First-principles data

Formula, Symmetry, System, expt., Method, Electron work function [eV]
intermetallic FeAl (110), Pm-3m, film thickness 8.0 Å, -, PW91, 4.5
AlCu3, -, "(111) film, about 8 Å thick", -, optB88-vdW, 4.9
δ1-MoN (11-20), -, film thickness 5.7 Å, MoN (phase not stated): work function = 5.33 eV (capacitor top electrode material), GGA-PBE, 4.3
PtGe2 (platinum germanide), Pnnm, "(010) slab, film thickness 9.3 Å", -, GGA-PBEsol, 4.7
intermetallic CoAgIr (100), Imm2, film thickness 5.4 Å, -, GGA-PBEsol, 4.5
TiPtSi2 (titanium platinum silicide), -, "(010) slab, ~9 Å thick, indexed on the ordered crystal's axes, outermost Si replaced by Ge", -, r²SCAN, 4.7
intermetallic PtCu5 (010), C2/m, film thickness 11.8 Å, -, r²SCAN, 4.5
TaNbRu2, P4/mmm, "(110) surface, 6.4 Å film", -, rVV10, 4.8